First-principles data

According to TASK, an O vacancy with 2 N in place of 2 O beside it near the interface of amorphous SiO2 on amorphous InGaZnO4 (0.3 Å into the amorphous SiO2 from interface 1) (remark: one site in one model; one charge is only metastable; the defect moves or rebonds away from this site; includes a wider rearrangement of the stack; the same calculation in HSE06 missed its lab check) has a thermodynamic charge-state transition energy (+1/0) measured from the valence band top of amorphous InGaZnO₄ of -0.08 eV, a thermodynamic charge-state transition energy (0/-1) measured from the valence band top of amorphous InGaZnO₄ of 4.47 eV and a thermodynamic charge-state transition energy (0/-2) measured from the valence band top of amorphous InGaZnO₄ of 3.08 eV.